Q: What does hybrid DFT (HSE06) give for a P atom (bonded to 2 Ga at 2.38 to 2.39 Å and 2 In at 2.52 to 2.53 Å; 6.3 Å into the In0.5Ga0.5P from the interface) in a stack of epitaxial In0.5Ga0.5P constrained to the in-plane lattice of its GaAs(001) substrate (remark: one small model of the interface; the alloy is an ordered stand-in)?
A: The intrinsic-atomic-orbital (IAO) charge of P (ground state) is -0.23 e.